Calculated properties

clean wurtzite ZnO(10-10) surface, etch step CF3I(g) → CF3 (on 1 O) + I (on 2 Zn) (CF3I breaking its C-I bond), in-plane cell area of 1.34 nm² / RPBE//r2SCAN+rVV10 (remark: not checked against measurements) / Ea (from the adsorbed state) 1.81 eV / saddle-point energy relative to the separated-reactant asymptote 1.57 eV / backward barrier 3.39 eV
amorphous indium gallium zinc oxide with an atomic ratio of In:Ga:Zn = 3:2:1, random atom, pristine / LAK ΔSCF on r2SCAN geometries (remark: not checked against measurements; a learned potential made the glass) / avg. ΔBE(In 3d) (16 sites, vs. mean In BE of the defect-free film) 0.05 eV / lowest of 16 site-resolved indium 3d binding-energy shifts, with the indium mean in the defect-free film taken as zero -0.53 eV / In 3d BE shift vs. the defect-free film's In mean (highest of 16 sites) 0.48 eV / 1-sigma scatter of the indium 3d core-electron binding energy shift (ΔCEBE) across 16 sites 0.25 eV / avg. ΔBE(In 3d) (7 sites bonded to 5 O, vs. mean In BE of the defect-free film) 0.17 eV / avg. ΔBE(In 3d) (8 sites bonded to 6 O, vs. mean In BE of the defect-free film) -0.08 eV
OOH adsorbed on Ru(0001) precovered with 5.9 Cl per nm², 1.02 nm² cell / r2SCAN+rVV10//rev-vdW-DF2 (remark: the same calculation in rev-vdW-DF2 missed its lab check on clean surfaces; an adsorbed state may be short-lived; a bond is so stretched that an adsorbate may be little more than its pieces; includes a transfer of charge that depends on the cell, and is probably overstated) / ΔE_ads relative to the clean surface (positive = weaker adsorption) 0.50 eV
amorphous InGaZnO4 of low density (5.53 g/cm³), interstitial H (charge 0; as H on metal; nearest metals Zn at 1.8 Å, Zn at 1.8 Å, Zn at 2.8 Å, Ga at 3.1 Å and Ga at 3.1 Å) / HSE06 (remark: not checked against measurements; a learned potential made the glass; the structure isn't a minimum in HSE06) / ΔE vs. mean of neighbouring charge states (positive if this form is never stable, hydride at -1 only) 2.07 eV
AlTi2C (space group P63/mmc), Ni_Al defect / r²SCAN (remark: not checked against measurements) / dissolution energy of Ni with elemental bulk Ni and Al as reference states 1.62 eV
GaF3(01-12) slab at its fivefold-coordinated site, ligand transfer F* + AlH(CH3)2 → H* + AlF(CH3)2, which hands H to a top Ga atom (originally bonded to 5 F), cell area 2.01 nm² / ωB97M-V//r2SCAN+rVV10 (remark: r2SCAN+rVV10 missed its lab check on barriers; a barrierless path may exist; a higher saddle may lie on the way; a lower path may exist; the saddle covers only a later part of the step; the saddle may be that of another motion) / transition-state energy relative to the initial state of the path 0.01 eV / saddle-point energy relative to the separated reactants -2.78 eV / largest cumulative energy rise from any state to a later one on the reaction and desorption pathway 2.62 eV
rutile GeO2 (space group P42/mnm), Tc on Ge's site, charge +2, spin 1/2, about D2h symmetry / HSE06 / total spin population on the Ge atoms 0.05 electrons / total spin population on the O atoms 0.10 electrons / total spin population on the Tc atoms 0.85 electrons
C2H4 on the Ge(100)-(2×1):H surface, one H on every dimer atom, undissociated, 0.78 molecules/nm² / r2SCAN+rVV10 (remark: at best metastable, as a reacted form is lower in r2SCAN+rVV10) / nearest nonbonded approach of adsorbate H to surface Ge 3.34 Å / largest adsorption-induced change in C-H bond length 0.002 Å / largest C-C bond length change upon adsorption 0.000 Å
zinc-blende ZnS (space group F-43m), interstitial C / G0W0@r2SCAN + r2SCAN relaxation energies (remark: a lower state may be missing; an unsure finite-size correction; a charge may not be stable; the host's gap may be too narrow; not converged with the cell's size; not checked against measurements) / trap level Et − Ev (3+/2+) 0.39 eV
gas-phase ligand exchange between W(CH3)F5 and Al(CH3)3 to form W(CH3)2F4 and Al(CH3)2F / PBE0-D3(BJ)//ωB97X-D3(BJ) (remark: not checked against measurements) / 298 K reaction enthalpy -76.6 kJ mol⁻¹
Se-site Ru in free-standing 2H-MoSe2 single layer / r2SCAN+rVV10+SOC (remark: such values missed their lab check) / trap level Et − Ev (+/0) 0.15 eV / trap depth Ec − Et (+/0) 1.32 eV / absolute (+1/0) transition level (vacuum level = 0) -5.33 eV / trap level Et − Ev (0/-) 1.32 eV / trap depth Ec − Et (0/-) 0.15 eV / absolute (0/-1) transition level (vacuum level = 0) -4.16 eV
C substituting for Si at the coincidence interface of C54 TiSi2(001) with N-terminated TiN(111), one solute atom per 1.38 nm², matched at 7:19 surface cells, rotated by 4.2°, TiN strained by -3.1% and -3.6%, with a the shortest axis and c the longest / r²SCAN (remark: not checked against measurements; an idealized interface, with no sites tried inside the TiN; the host has moments that may be an artifact; the conductor would break within itself first; the fracture surfaces are metastable) / free-surface segregation energy from its most stable form, off the lattice sites beside an empty Si site, in bulk TiSi2 (negative if bound) (solute on the TiSi2 fracture surface) -3.10 eV